At the DFT (LDA) level, the (110) surface of MgZrCo2 [Fm-3m] (4.3 Å film) shows a mean density of states in a window of roughly ±0.2 eV centred on EF of 1.010 states/eV per atom.

At the DFT (r2SCAN) level, a sheet of VPt2S4Te2 [C2/m] (1 layer) (remark: doubtful) shows a mean density of states in a window of roughly ±0.2 eV centred on EF of 0.155 states/eV per atom, a spin polarisation near the Fermi level of 70.71 % and a largest local magnetic moment (spin contribution) of 1.361 μ_B.

At the SG4 level, NiAlGe(110) surface [F-43m] (7.9 Å film) (remark: doubtful) shows a mean density of states in a window of roughly ±0.2 eV centred on EF of 0.613 states/eV per atom.

According to MS1, Mg4Pd2Ag3 [P-3m1] has a mean density of states in a window of roughly ±0.2 eV centred on EF of 0.344 states/eV per atom.

According to r2SCAN+SOC, LaYBi2 [R-3m] has a mean density of states in a window of roughly ±0.2 eV centred on EF of 0.151 states/eV per atom and an average vF of 6.098 10⁵ m/s.

At the hybrid DFT (HSE06) level, Nb₄VGe₃(101) surface [I4/mcm] (11.2 Å film) shows a mean density of states in a window of roughly ±0.2 eV centred on EF of 0.396 states/eV per atom.

At the hybrid DFT (HSE06) level, the (010) surface of Y4ZnGa3 [Imm2] (8.6 Å film) shows a mean density of states in a window of roughly ±0.2 eV centred on EF of 0.717 states/eV per atom.

At the vdW-DF-cx level, WPtNi(100) surface [I4mm] (4.1 Å film) shows a mean density of states in a window of roughly ±0.2 eV centred on EF of 1.327 states/eV per atom.

According to DFT-PBEsol, the (010) surface of Mn6Ga5Al [Cmmm] (17.1 Å film) has a mean density of states in a window of roughly ±0.2 eV centred on EF of 0.611 states/eV per atom and a largest local magnetic moment (spin contribution) of 2.978 μ_B.

According to HSE12s, FeCo₃Ga₂(110) surface [P4/mmm] (6.0 Å film) (remark: doubtful: the cells may be in different spin or electronic states, so their differences needn't come from the stated change) has a mean density of states in a window of roughly ±0.2 eV centred on EF of 0.286 states/eV per atom and a spin polarisation near the Fermi level of 17.40 %.

According to r2SCAN+rVV10, the (001) surface of VNiGe [P21/m] (13.4 Å film) has a mean density of states in a window of roughly ±0.2 eV centred on EF of 0.712 states/eV per atom.

According to DFT (r2SCAN), LaIrGe₂Si(100) surface [I4mm] (6.6 Å film) (remark: doubtful) has a mean density of states in a window of roughly ±0.2 eV centred on EF of 0.382 states/eV per atom.

At the DFT-PBEsol level, LaGa₂Ge₂(11-20) surface [P-3m1] (8.8 Å film) shows a mean density of states in a window of roughly ±0.2 eV centred on EF of 0.544 states/eV per atom.

At the optB88-vdW level, NbRu₅Si₄(110) surface [P4/mmm] (4.1 Å film) shows a mean density of states in a window of roughly ±0.2 eV centred on EF of 0.808 states/eV per atom.

At the hybrid DFT (HSE06) level, the (010) surface of La5IrGa2 [Pbam] (6.0 Å film) shows a mean density of states in a window of roughly ±0.2 eV centred on EF of 0.653 states/eV per atom.

At the rMS-RPBEl level, MnFe₂CoPt₂(110) surface [P4mm] (3.7 Å film) shows a mean density of states in a window of roughly ±0.2 eV centred on EF of 0.804 states/eV per atom, a spin polarisation near the Fermi level of -53.01 % and a largest local magnetic moment (spin contribution) of 3.806 μ_B.

At the SOGGA level, Hf₆GaP₂(10-10) surface [P-62m] (12.3 Å film) shows a mean density of states in a window of roughly ±0.2 eV centred on EF of 0.838 states/eV per atom.

At the DFT (r2SCAN) level, the (001) surface of ScPtAl [Pnma] (15.0 Å film) shows a mean density of states in a window of roughly ±0.2 eV centred on EF of 0.542 states/eV per atom.

According to DFT (LDA), Ir₇Rh₂(10-10) surface [P-31m] (8.1 Å film) (remark: doubtful) has a mean density of states in a window of roughly ±0.2 eV centred on EF of 1.258 states/eV per atom.

According to r2SCAN+SOC, Mg₅In(100) surface [Amm2] (4.8 Å film) (remark: doubtful) has a mean density of states in a window of roughly ±0.2 eV centred on EF of 0.595 states/eV per atom.

At the r2SCAN+SOC level, a sheet of NbTe5 [Cmcm] (2 layers) shows a mean density of states in a window of roughly ±0.2 eV centred on EF of 0.422 states/eV per atom.

At the hybrid DFT (HSE06) level, the (001) surface of Ni2Cu [C2/c] (6.1 Å film) (remark: doubtful: the cells may be in different spin or electronic states, so their differences needn't come from the stated change) shows a mean density of states in a window of roughly ±0.2 eV centred on EF of 0.211 states/eV per atom, a spin polarisation near the Fermi level of -1.45 % and a largest local magnetic moment (spin contribution) of 0.968 μ_B.

According to HISS, Nb₃MoCN₂(100) surface [Immm] (8.7 Å film) has a mean density of states in a window of roughly ±0.2 eV centred on EF of 0.333 states/eV per atom.

According to BEEF-vdW, the (101) surface of Ti5Co3Al2 [P4/mmm] (11.3 Å film) has a mean density of states in a window of roughly ±0.2 eV centred on EF of 1.021 states/eV per atom, a spin polarisation near the Fermi level of 15.54 % and a largest local magnetic moment (spin contribution) of 1.062 μ_B.

At the DFT-PBEsol level, Mn₃Rh₂Pt(10-10) surface [P-3m1] (11.1 Å film) shows a mean density of states in a window of roughly ±0.2 eV centred on EF of 0.889 states/eV per atom, a spin polarisation near the Fermi level of 43.31 % and a largest local magnetic moment (spin contribution) of 4.004 μ_B.

At the DFT (LDA) level, ZrTiMo₂C₄(010) surface [C2/m] (6.2 Å film) shows a mean density of states in a window of roughly ±0.2 eV centred on EF of 0.551 states/eV per atom.

According to DFT-PBEsol, Sc₄AsTe₄(010) surface [C2/m] (4.0 Å film) has a mean density of states in a window of roughly ±0.2 eV centred on EF of 0.580 states/eV per atom.

According to DFT-PBEsol, BaPd₂Ag₄ [I4/mmm] has a mean density of states in a window of roughly ±0.2 eV centred on EF of 0.342 states/eV per atom, a G_Hill of 29.39 GPa, a Young's modulus (Voigt–Reuss–Hill average) of 79.93 GPa, a c11 of 122.7 GPa, a c12 of 100.9 GPa and a c13 of 60.42 GPa.

According to hybrid DFT (HSE06), a (010) film of YPt2In (about 9 Å thick (on the ordered crystal's own axes), with Ga for the outermost In) has a mean density of states in a window of roughly ±0.2 eV centred on EF of 0.363 states/eV per atom.

At the AM05 level, the (101) surface of CrRu5Al4 [P4/mmm] (11.6 Å film) shows a mean density of states in a window of roughly ±0.2 eV centred on EF of 0.823 states/eV per atom, a spin polarisation near the Fermi level of 22.89 % and a largest local magnetic moment (spin contribution) of 1.634 μ_B.

According to HISS, RuIrNi2Al4 [R-3m] has a mean density of states in a window of roughly ±0.2 eV centred on EF of 0.400 states/eV per atom.

At the DFT-PBEsol level, NaFeP(101) surface [P4/nmm] (6.5 Å film) shows a mean density of states in a window of roughly ±0.2 eV centred on EF of 0.605 states/eV per atom, a spin polarisation near the Fermi level of -54.73 % and a largest local magnetic moment (spin contribution) of 1.588 μ_B.